{"compound": "trigonal VCr2S6", "space_group": "#162", "method": "r²SCAN+rVV10", "remark": "doubtful: the cell and its end members may not have kept one structure", "excess enthalpy over a mechanical mixture of P-3m1 VS2 and P-3m1 CrS2 [meV atom⁻¹]": -2.372}